DFT results

formula & space group & case & method & remark & log10 of the equilibrium pairing constant (the pairs' concentration over the product of the lone atoms', all per host atom, in dilute solution at 100 °C) & log10 of the equilibrium pairing constant (the pairs' concentration over the product of the lone atoms', all per host atom, in dilute solution at 400 °C) \\
\hline
orthorhombic nickel monosilicide & Pnma & pair of off-center substitutional C atoms on Ni sites, MnP structure, 96-atom host supercell & RPBE on rescaled r2SCAN geometries & not checked against measurements; may include binding to the vacancy beside C; the two sharing one site, which wasn't tried, may be lower; the interaction reaches far, so further shells and periodic images may matter; only an order of magnitude, with no vibrational entropy & 17.0 & 9.6 \\